| formula | symmetry | functional | result |
|---|---|---|---|
| TiTaNbMo | Imm2, #44 | r2SCAN | atomic volume 17 A^3/atom |
| La4IrS3 | Cmmm, #65 | r²SCAN+rVV10 | mean ε2 over 800–2500 nm (interband only, no Drude term) 14 |
| Y4AgZn3 | R-3m, #166 | r2SCAN | yttrium 4d occupation number per atom 2.4; centroid of the occupied Y 4d PDOS (EF = 0) -1.78 eV; silver 4d occupation number per atom 9.7; centroid of the occupied Ag 4d PDOS (EF = 0) -5.29 eV; zinc 3d occupation number per atom 9.9; centroid of the occupied Zn 3d PDOS (EF = 0) -7.21 eV |
| ordered CoSb0.75As0.25 | Pmm2, #25 | r2SCAN | DOS at EF 0.49 per eV per atom |